Simulation summary

GGA-PBEsol gives Ti-site In in AgMnTiS₄ [No. 74] (sublattice concentration 1/4) a substitutional energy of 2.56 eV.
SevenNet-0 (machine-learned potential) predicts that Al-site Sc in PdAl₂ [No. 225] (sublattice concentration 1/16) has a substitutional energy of -0.14 eV.
MACE-MPA-0 (machine-learned potential) predicts that Sr-site Ba in SrCuCrAs₂ [No. 119] (sublattice concentration 1/5) has a substitutional energy of -0.01 eV.
r²SCAN+rVV10 gives Fe substituting for Ta in Hf2TaS4Se2 [P3m1] (1 in 4) (remark: doubtful) a substitutional energy of 2.16 eV.